First-principles data

bare Cu(110), ordered monolayer of the carboxylic acid C11H5F17O2 (R-COOH → RCOO* + ½ H2, R = 1H,1H,2H,2H-perfluorodecyl), 3.72 molecules per nm², 2 per cell by rev-vdW-DF2 → number of gauche defects in the tails 0 per cell, ⟨N_bonds⟩ (molecule–surface) 2.5 per molecule, bond length ⟨r(O_mol–Cu_surf)⟩ 2.02 Å
baddeleyite (ZrO2), chlorine incorporated on the oxygen sublattice adjacent to an oxygen self-interstitial, charge -2, spin 1/2, on the O site with 3 Zr at a mean 2.09 Å, about C1 symmetry, nucleus: Zr with 7 O at 2.06 to 2.28 Å, 3.15 Å from the atom with the most spin by r²SCAN on HSE06 geometries (remark: not checked against measurements) → ⁹¹Zr nuclear quadrupole coupling constant (NQCC) -11.6 MHz
amorphous indium gallium oxide with an atomic In:Ga ratio of 1:5, O atom (bonded to 3 Ga at 1.83 to 1.94 Å), no defects, quench #8 by r²SCAN with semicore states (remark: such values missed their lab check; a learned potential made the glass) → nuclear quadrupole coupling constant C_Q of ¹⁷O 4.42 MHz
strontium- and tantalum-codoped Hf0.5Zr0.5O2, space group Pbcn (No. 60), cation-site fractions 6.25% Sr and 12.5% Ta, zero external stress, random alloy modelled by one Hf13Zr13Ta4Sr2O64 SQS by HSE06 on r²SCAN+rVV10 geometries (remark: not checked against measurements) → offset of the highest occupied level from that of the polar Pca2_1 phase, aligned at the anions -0.19 eV, lowest unoccupied level relative to that of the polar Pca21 phase, aligned at the anions -0.01 eV
the aqueous equilibrium [Sn(C2H6O7P2)(OH)(H2O)]⁻ ⇌ [Sn(C2H4O7P2)(H2O)2]²⁻ + H⁺, ligand, in any protonation state: 1-hydroxyethane-1,1-diphosphonate by ωB97M-V/C-PCM//B3LYP-D4 with no outer waters and a literature proton hydration energy (remark: the same calculation in ωB97M-V/SMD missed its lab check) → acid ionization constant (pK_a) at 25 °C 10.6
Pd2Si (P-62m), suspended (0001)-oriented film, 1.25 nm in thickness,, atomic layers: 7, termination: Pd/Si on both faces, cut 1.75 Å above the next Pd/Si layer, temperature: 300 K, transport direction: [11-20] by PBEsol on rescaled r²SCAN geometries (remark: not checked against measurements) → Sharvin conductance per width GSh/W at a Fermi-level offset of -0.2 eV 4.77 G₀/nm, Sharvin conductance per width GSh/W at a Fermi-level offset of -0.1 eV 4.14 G₀/nm, Sharvin conductance per width GSh/W at a Fermi-level offset of +0.1 eV 4.49 G₀/nm, Sharvin conductance per width GSh/W at a Fermi-level offset of +0.2 eV 5.08 G₀/nm
amorphous phase of Co35Ti65, melt-quench structure, spins initialised parallel by LDA on PBEsol geometries (remark: a learned potential made the glass) → mean site moment size 0.00 μ_B, maximum on-site moment magnitude 0.00 μ_B
OH overlayer on the Al/Cu-terminated η2-CuAl(001) surface, indexed with b < c < a, in-plane cell area 1.23 nm² by rev-vdW-DF2 (remark: not checked against measurements; the surface itself rearranges; lies above a mixture of thinner and denser layers in rev-vdW-DF2) → average formation energy per adsorbate at a coverage of 2.4 nm⁻², relative to gas-phase H2O and H2 -1.48 eV
Ga on the As sublattice near the interface of an In0.5Ga0.5As film pseudomorphic to InP(001), 1.0 Å from interface 1 on the In0.5Ga0.5As side, at a site with 1 Ga and 3 In nearest neighbours by HISS (remark: one site in one model; not converged with the cell's size; the same calculation in HSE06 missed its lab check) → thermodynamic charge-state transition energy (0/-1) from the valence band top of In0.5Ga0.5As 0.56 eV
H2PO4⁻ attack on a TaO(OH)2-OTaO(OH)2 cluster representing Ta2O5 with Ta–O bond rupture in aqueous medium, plus 3 explicit H2O, etchant conc. 1 M, route beginning with attachment of the incoming group to the metal by ωB97M-V/C-PCM//B3LYP-D4 (remark: this method missed its lab check; the change with temperature is unreliable; the metal has fewer neighbors than in many solids, so may react far more easily than its film; the metal may hold too few waters; ωB97M-V's barriers on metals are below measured ones; forms with a further bridge, which can be much lower, were left out) → log₁₀(k_TST/s⁻¹) per bond (80 °C, [etchant] = 1 M) 1.4, log₁₀(k_TST/s⁻¹) per bond (160 °C, [etchant] = 1 M) 3.4
substitutional fluorine impurity (F_O) in amorphous In-Ga-Zn-O of composition In:Ga:Zn = 2:1:2, n-type limit (EF at the CBM), chemical potentials set by ½F2 and ½O2, original first shell of the O site: Ga at 1.90 Å, In at 2.04 and 2.11 Å by HISS (remark: a learned potential made the glass; not checked against measurements; one site in one model) → formation energy in charge state +1 -1.35 eV
amorphous indium zinc oxide with an atomic In:Zn ratio of 1:3, Zn atom (bonded to 5 O; to 4 O without the defect; 3.69 Å from the defect) at an O vacancy (charge 0; the missing O was bonded to 1 In and 3 Zn; nearest metals Zn at 1.5 Å, Zn at 1.5 Å, In at 2.1 Å, Zn at 2.5 Å and Zn at 3.0 Å) by HSE06 on r²SCAN geometries (remark: such values missed their lab check; a learned potential made the glass; it may ionize in a larger cell) → electric quadrupole interaction constant C_Q(⁶⁷Zn) -17.9 MHz
homogeneous gas-phase silylation step MoF5 + SiH2Cl2 → Mo(SiHCl2)F4 + HF by ωB97M-V//ωB97X-D3(BJ) (remark: not checked against measurements) → enthalpy change from reactants to products at 298 K 71.3 kJ mol⁻¹, free enthalpy of reaction ΔrG at 100 °C and 1 bar 77.7 kJ mol⁻¹, free enthalpy of reaction ΔrG at 200 °C and 1 bar 79.8 kJ mol⁻¹, free enthalpy of reaction ΔrG at 300 °C and 1 bar 81.9 kJ mol⁻¹, free enthalpy of reaction ΔrG at 400 °C and 1 bar 84.0 kJ mol⁻¹
interstitial H in non-crystalline Ga-Zn oxide of metal ratio Ga:Zn = 1:5, 150-atom supercell, sample 2 by DD-PBE0 + transition-state theory with r²SCAN prefactors (remark: a learned potential made the glass; the activation energy is too high, to judge by measurements) → log10 of the defect diffusion coefficient in cm²/s for charge state +1 at 100 °C -22.9, log10 of the defect diffusion coefficient in cm²/s for charge state +1 at 200 °C -18.2, log10 of the defect diffusion coefficient in cm²/s for charge state +1 at 300 °C -15.1, log10 of the defect diffusion coefficient in cm²/s for charge state +1 at 400 °C -12.9
bare Ag(111), ordered monolayer of the carboxylic acid C7HF5O2 (R-COOH → RCOO* + ½ H2, R = pentafluorophenyl), 2.78 molecules per nm², 1 per cell by optB88-vdW on rev-vdW-DF2 geometries (remark: not checked against measurements) → reaction energy per molecule relative to the uncoated surface and gas-phase molecules (negative = favorable) -0.89 eV
clean (2 × 1) Si(001) surface, band of the antisymmetric Ge-H stretch of GeH2 bonded to Ge (mixed with the antisymmetric Ge-H stretch of GeH2 bonded to two Ge; one mode per cell) at the reacting site after the step Ge2H6(g) → Ge2H5* + H* (at the two atoms of one dimer (bare Ge and bare Ge)), in-plane cell area of 2.4 nm² by r²SCAN+rVV10 (remark: not checked against measurements; the product may have lower forms) → out-of-plane IR intensity per cell 61 km/mol